DFT results

Formula, Space group, System, Method, Remark, Result, measured
(11-20) CdZnS2 surface, R3m, 5.9 Å thick layer, PBEsol, -, conduction band minimum below the vacuum level 3.92 eV, -
rock-salt scandium(III) nitride, Fm-3m, "Zr-for-Sc substitution, site fraction 1/16", TPSS, -, density of states within about 0.4 eV of the Fermi energy 0.068 states/eV per atom, -
Ir2ZnB2, I4/mmm, -, vdW-DF, -, calculated VBM–CBM gap 0.00 eV, -
(010) Ti2N2O surface, Cmc2_1, 9.1 Å thick layer, PBE, -, E_vac − E_VBM 4.70 eV, -
Sc2Cd2InGaC4, I-42m, -, MACE-MPA-0 (machine-learned potential), doubtful: the cell and its end members may not have kept one structure, excess enthalpy over a mechanical mixture of P-4m2 ScCdInC2 and P-4m2 ScCdGaC2 -3.545 meV/atom, -
ditantalum pentoxide (Ta2O5), Cmmm, "(010) facet, 6.6 Å thick layer", PBE, -, conduction band minimum below the vacuum level 3.70 eV, Ta2O5 (phase not stated): electron affinity 3.3 eV
CsRbLu2Se4, C2/m, "(010) surface, 6.3 Å film", PBE, -, conduction band minimum below the vacuum level 2.44 eV, -
indium metal (In), I-43d, "(001) facet, 9.0 Å thick layer", WC, doubtful: it includes the strain energy of another functional's geometry, surface energy σ 0.56 J/m^2, In (I4/mmm): mean surface energy 0.6 J/m²
Pt3Hg, Pm-3m, -, LDA, -, calculated VBM–CBM gap 0.00 eV, -
(100) CoNi6 surface, C2/m, 9.9 Å thick layer, r2SCAN, -, magnetic moment per atom 0.89 Bohr magnetons per atom, -
Ba3Si6N2O12, P-3, -, PBEsol, -, volume per atom 13.7 Å³/atom, -
SrAg2Ga, R-3m, -, optB88-vdW, doubtful, density of states within about 0.4 eV of the Fermi energy 0.462 states/eV per atom, -